Task: estimate the r2SCAN shifted to the HSE06 gap result for Ba2CaOs3O12 (space group C2).
Answer: calculated onset above band gap 0.08 eV, onset of direct absorption at 10 per μm 1.53 eV, direct absorption at 589 nm 25 per μm and efficiency of an ideal solar cell 0.5 μm thick by direct absorption 29.4 %

Q: What does r2SCAN shifted to the HSE06 gap give for Bi₂AuNpO₈ (space group P1̄)?
A: The calculated onset above band gap is 0.35 eV, the onset of direct absorption at 10 per μm is 3.33 eV, the direct absorption at 589 nm is 0.00 per μm and the efficiency of an ideal solar cell 0.5 μm thick by direct absorption is 9.4 %.

Q: What does r2SCAN shifted to the HSE06 gap give for Rb₂MnSc₂S₆ (space group C2/m)?
A: The calculated onset above band gap is 0.17 eV, the onset of direct absorption at 10 per μm is 1.88 eV, the direct absorption at 589 nm is 9.3 per μm and the efficiency of an ideal solar cell 0.5 μm thick by direct absorption is 28.3 %.

Q: What does r2SCAN+rVV10 shifted to the HSE06 gap give for CsAlP₂Se₇ (space group C2)?
A: The calculated onset above band gap is 0.06 eV, the onset of direct absorption at 10 per μm is 2.86 eV, the direct absorption at 589 nm is 0.00 per μm and the efficiency of an ideal solar cell 0.5 μm thick by direct absorption is 11.8 %.

Q: What does r2SCAN+rVV10 shifted to the HSE06 gap give for Sr₃GeS₄ (space group Pmm2)?
A: The calculated onset above band gap is 0.04 eV, the onset of direct absorption at 10 per μm is 1.91 eV, the direct absorption at 589 nm is 8.0 per μm and the efficiency of an ideal solar cell 0.5 μm thick by direct absorption is 25.2 %.

Q: What does r2SCAN+U shifted to the HSE06 gap give for MgFe4(PO4)4 (space group P-1)?
A: The calculated onset above band gap is 1.33 eV, the onset of direct absorption at 10 per μm is 2.81 eV, the direct absorption at 589 nm is 0.067 per μm and the efficiency of an ideal solar cell 0.5 μm thick by direct absorption is 7.2 %.

Q: What does r2SCAN shifted to the HSE06 gap give for Fr₃WH₇ (space group Fmm2)?
A: The calculated onset above band gap is 0.29 eV, the onset of direct absorption at 10 per μm is 4.31 eV, the direct absorption at 589 nm is 0.00 per μm and the efficiency of an ideal solar cell 0.5 μm thick by direct absorption is 5.9 %.

Task: estimate the r2SCAN+rVV10 shifted to the HSE06 gap result for BaCaAs2 (space group P-6m2).
Answer: calculated onset above band gap 1.00 eV, onset of direct absorption at 10 per μm 2.17 eV, direct absorption at 589 nm 3.1 per μm and efficiency of an ideal solar cell 0.5 μm thick by direct absorption 7.1 %

Q: What does r2SCAN+rVV10 shifted to the HSE06 gap give for BiSe2 (space group P1)?
A: The calculated onset above band gap is 0.32 eV, the onset of direct absorption at 10 per μm is 1.77 eV, the direct absorption at 589 nm is 23 per μm and the efficiency of an ideal solar cell 0.5 μm thick by direct absorption is 22.8 %.

Task: estimate the r2SCAN shifted to the HSE06 gap result for Gd₂USe₅ (space group Pnma).
Answer: calculated onset above band gap 0.01 eV, onset of direct absorption at 10 per μm 2.84 eV, direct absorption at 589 nm 3.0 per μm and efficiency of an ideal solar cell 0.5 μm thick by direct absorption 27.8 %

Q: What does r2SCAN+U shifted to the HSE06 gap give for Li₂AgVCl₆ (space group R3)?
A: The calculated onset above band gap is 0.03 eV, the onset of direct absorption at 10 per μm is 4.34 eV, the direct absorption at 589 nm is 0.00 per μm and the efficiency of an ideal solar cell 0.5 μm thick by direct absorption is 7.7 %.

Task: estimate the r2SCAN+rVV10 shifted to the HSE06 gap result for Rb₃LiCu₂Cl₈ (space group C2/m).
Answer: calculated onset above band gap 0.02 eV, onset of direct absorption at 10 per μm 2.25 eV, direct absorption at 589 nm 0.00 per μm and efficiency of an ideal solar cell 0.5 μm thick by direct absorption 17.6 %